Calculated properties

compound & symmetry & theory & remark & energy relative to the composition-weighted average of Pb₄SSe₃ and Pb₄TeSe₃ in their R3̄m forms [meV/atom] \\
\hline
ordered PbTe₀.₁₂₅S₀.₁₂₅Se₀.₇₅ & P2/m, No. 10 & hybrid DFT (HSE06) & doubtful: it includes the strain energy of another functional's geometry & 7.591 \\